Crystal	Space group	expt.	Method	Formation energy [eV/atom]
yttrium scandium iron phosphide (Y₃Sc₃FeP₂)	No. 38	-	LDA	-0.81
bismuth bromide	No. 12	BiBr3 (P21/c): formation enthalpy -276.1 kJ/mol, or -0.7154 eV/atom (298 K)	r²SCAN+D3(BJ)	-1.03